According to r²SCAN, the V_N–Ar complex in AlTiN2 [I41/amd, tetragonal] (Ar next to 3 Al, 3 Ti and 10 N) has a vibrational energy ħω of Ar in the fixed host (lowest of three modes) of 29 meV, a vibrational energy ħω of Ar in the fixed host (middle of three modes) of 35 meV and a vibrational energy ħω of Ar in the fixed host (highest of three modes) of 42 meV. According to r²SCAN, the V_Ta–Ar complex in ditantalum nitride (Ta2N) [P-31m, trigonal] (4 N and 5 Ta around the argon atom) has a vibrational energy ħω of Ar in the fixed host (lowest of three modes) of 28 meV, a vibrational energy ħω of Ar in the fixed host (middle of three modes) of 28 meV and a vibrational energy ħω of Ar in the fixed host (highest of three modes) of 36 meV. According to r²SCAN, Ar trapped at a vacancy of Si in Ni3Si [Pm-3m] (Ar next to 12 Ni) has a vibrational energy ħω of Ar in the fixed host (lowest of three modes) of 22 meV, a vibrational energy ħω of Ar in the fixed host (middle of three modes) of 22 meV and a vibrational energy ħω of Ar in the fixed host (highest of three modes) of 22 meV. According to r²SCAN, Ar migration by the interstitial mechanism in Mo3Al [Pm-3n] (at the highest saddle for diffusion in three dimensions, Ar next to 1 Al and 4 Mo) has a vibrational energy ħω of Ar in the fixed host (lower of two modes across the path) of 44 meV and a vibrational energy ħω of Ar in the fixed host (higher of two modes across the path) of 53 meV.